First-principles data

- substitutional P on the Si site with added H near the SiO2/Si(001) interface, at a depth of 3.7 Å in the Si from interface 1: HISS (remark: one site in one model; not checked against measurements) E_bind (isolated H atom reference, E_F = E_VBM(Si), > 0 if bound) 1.36 eV, H detachment energy to a free atom (electron chemical potential at Si midgap, positive if bound) 1.29 eV, energy gained on binding a free hydrogen atom when the Fermi level lies at the conduction band minimum of silicon 1.99 eV
- Cu2O (Pn-3m), interstitial Cr: DFT-r2SCAN QTAIM charge of the Cr atom with the defect in the 0 charge state 1.01 e